First-principles data

Calculations on the reaction O-H* + MoO2Br2 → O-MoO2Br* + HBr on a-SiO₂ with a surface OH coverage of 4.1 per nm² (1.45 nm² supercell, gas pressure 10 Pa) with transition-state theory on HSE06-D3(BJ)//r²SCAN+rVV10 (remark: r2SCAN+rVV10 missed its lab check on sticking probabilities; one patch of a glass that a learned potential made; the slab has a lower form) yield a common logarithm of the net per-site reaction rate in s⁻¹ at 150 °C, competition from other reactions ignored of -0.2, a common logarithm of the net per-site reaction rate in s⁻¹ at 250 °C, competition from other reactions ignored of -0.4, a common logarithm of the net per-site reaction rate in s⁻¹ at 350 °C, competition from other reactions ignored of -0.6 and a common logarithm of the net per-site reaction rate in s⁻¹ at 450 °C, competition from other reactions ignored of -0.6.